{"formula": "ordered Cd0.5Hg0.25Zn0.25S", "sg": "Pm", "case": "Cu replacing Hg, sublattice concentration 1/4", "xc": "SevenNet-l3i5 (machine-learned potential)", "substitution energy [eV]": 0.05}
{"formula": "GaLa3MnSe7", "sg": "P6_3", "case": "Te replacing Se (site 2 of 3), sublattice concentration 1/28", "xc": "PET-OMat-S (machine-learned potential)", "remark": "not the ground state", "substitution energy [eV]": 0.79}
{"formula": "Ga2InO6Sc", "sg": "Cm", "case": "S replacing O (next to 3 Ga), sublattice concentration 1/18", "xc": "DFT (r2SCAN)", "substitution energy [eV]": 1.77}
{"formula": "reidite (O4SiZr)", "case": "Sn replacing Zr, sublattice concentration 1/8", "xc": "MACE-MPA-0 (machine-learned potential)", "substitution energy [eV]": 6.23}
{"formula": "BaMgO7Te2", "sg": "Ama2", "case": "As replacing O (site 1 of 5), sublattice concentration 1/28", "xc": "hybrid DFT (HSE06)", "substitution energy [eV]": 4.49}
{"formula": "Ca2MoN3", "sg": "P-1", "case": "O replacing N (site 2 of 3), sublattice concentration 1/18", "xc": "hybrid DFT (HSE06)", "substitution energy [eV]": -1.18}
{"formula": "Al6AsP5", "sg": "C222", "case": "Hg replacing Al (next to 1 As and 3 P), sublattice concentration 1/24", "xc": "hybrid DFT (HSE06)", "remark": "doubtful: it includes the strain energy of another functional's geometry", "substitution energy [eV]": 2.98}
{"formula": "L12 Fe3Ga", "sg": "Pm-3m", "case": "Ru substituting for Ga, 1 in 8", "xc": "DFT (r2SCAN)", "substitution energy [eV]": 1.92}
{"formula": "Hf2NiTi", "sg": "P4/mmm", "case": "Zr replacing Hf, sublattice concentration 1/16", "xc": "r2SCAN+rVV10", "remark": "doubtful: the cell isn't fully relaxed", "substitution energy [eV]": -0.38}
{"formula": "orthorhombic perovskite BaO3Ti", "case": "S replacing O (next to 2 Ti), sublattice concentration 1/24", "xc": "r2SCAN+rVV10", "substitution energy [eV]": 4.09}
{"formula": "rhombohedral CNi3", "case": "Si replacing C, sublattice concentration 1/8", "xc": "DFT (PBEsol)", "substitution energy [eV]": 0.67}
{"formula": "IrNiSi4", "sg": "R-3m", "case": "Sb replacing Si (4-fold site), sublattice concentration 1/16", "xc": "DFT (LDA)", "remark": "doubtful: it includes the strain energy of another functional's geometry", "substitution energy [eV]": 1.93}
{"formula": "Br2CuLi4N", "sg": "Immm", "case": "S replacing Br, sublattice concentration 1/10", "xc": "r2SCAN+D3(BJ)", "substitution energy [eV]": 0.37}
{"formula": "Si2Zr", "sg": "C2/c", "case": "In replacing Zr, sublattice concentration 1/10", "xc": "PET-OMAD-S (machine-learned potential)", "substitution energy [eV]": 4.69}
{"formula": "Cl5Cs2Sc", "sg": "P4/mmm", "case": "Hf replacing Sc, sublattice concentration 1/4", "xc": "TM", "remark": "doubtful: it includes the strain energy of another functional's geometry", "substitution energy [eV]": 2.29}
{"formula": "Ni3In", "sg": "P63/mmc", "case": "Sb substituting for In, 1 in 6", "xc": "DFT (PBEsol)", "substitution energy [eV]": -0.61}